Calculated properties

formula	case	method	remark	log10 of the gas-surface reaction rate in s⁻¹ per free site at a reactant gas pressure of 1 Torr and 400 °C	log10 of the gas-surface reaction rate in s⁻¹ per free site at a reactant gas pressure of 1 Torr and 600 °C	log10 of the gas-surface reaction rate in s⁻¹ per free site at a reactant gas pressure of 1 Torr and 800 °C	log10 of the gas-surface reaction rate in s⁻¹ per free site at a reactant gas pressure of 1 Torr and 1000 °C	log10 of the surface reaction rate constant in s⁻¹, starting from the adsorbed state, at 400 °C	log10 of the surface reaction rate constant in s⁻¹, starting from the adsorbed state, at 600 °C
otherwise H-terminated Si(111)	reaction SiH3Cl(g) → SiH3* + Cl* (dissociative adsorption) at two neighbouring top atoms (bare Si and bare Si), 1.15 nm² cell	transition-state theory on HSE06-D3(BJ)//r2SCAN+rVV10	r2SCAN+rVV10 missed its lab check on barriers	3.4	3.1	3.0	3.0	10.3	10.5